First-principles data

| Crystal | Space group | Case | Functional | Remark | Result |
|---|---|---|---|---|---|
| VTiC2 | - | (11-20)-oriented slab, thickness ≈ 7 Å, indices referred to the ordered cell, Cr substituted for the outermost V | PBEsol | - | mean distance to the nearest neighbour 1.918 Å; height between the outermost atoms 6.098 Å; distance from a replaced site to the nearest atom of the rest of the film 1.964 Å |
| PtSrGe3 | No. 107 | (100)-oriented surface, 9.0-Å-thick slab | r2SCAN | - | mean distance to the nearest neighbour 2.642 Å; distance between the film's outermost nuclei 7.074 Å; shortest distance between two atoms 2.427 Å |
| MgCd2STe2 | P3m1 | (11-20) surface, 6.6 Å film | HSE06 | - | mean distance to the nearest neighbour 2.627 Å; distance between the film's outermost nuclei 5.076 Å; shortest distance between two atoms 2.467 Å |
| Au6Ag5Cu | Immm | (001) surface, 6.1 Å film | r2SCAN | - | mean distance to the nearest neighbour 2.811 Å; distance between the film's outermost nuclei 4.146 Å; shortest distance between two atoms 2.763 Å |
| CoFe7 | No. 69 | (110)-oriented surface, 9.9-Å-thick slab | PBEsol | doubtful | mean distance to the nearest neighbour 2.393 Å; distance between the film's outermost nuclei 8.053 Å; shortest distance between two atoms 2.384 Å |
| TaZr4N4 | No. 87 | (001)-oriented surface, 4.6-Å-thick slab | r2SCAN | - | mean distance to the nearest neighbour 2.190 Å; distance between the film's outermost nuclei 2.511 Å; shortest distance between two atoms 2.189 Å |
| SrYO | C2/m | (001) surface, 7.8 Å film | r2SCAN | - | mean distance to the nearest neighbour 2.783 Å; distance between the film's outermost nuclei 5.750 Å; shortest distance between two atoms 2.155 Å |
| InCuPt2 | No. 139 | (100)-oriented surface, 8.1-Å-thick slab | r2SCAN | - | mean distance to the nearest neighbour 2.689 Å; distance between the film's outermost nuclei 6.625 Å; shortest distance between two atoms 2.636 Å |